Zr8Co6PdPt [P2/m] | DFT-PBEsol (remark: doubtful) | DOS near E_F (about ±0.4 eV) 1.037 states/eV per atom | spin polarization P close to the Fermi level -0.98 % | Voigt–Reuss–Hill shear modulus 31.41 GPa | isotropic Young's modulus in the Voigt–Reuss–Hill (VRH) scheme 88.02 GPa | maximum site-projected spin moment 0.644 Bohr magnetons | Hill-averaged Poisson ratio 0.401